First-principles data

compound, symmetry, case, theory, computed E_g [eV]
SrAu₂Zn₂, #69, -, HSEsol, 0.00
ordered GeS₀.₆Se₀.₄, #166, -, AM05, 0.00
NbTiMo4, Cmmm, -, TM, 0.00
TaNbCu₃Al₃, #99, -3% biaxial strain in the (001) plane, GGA-PBEsol, 0.00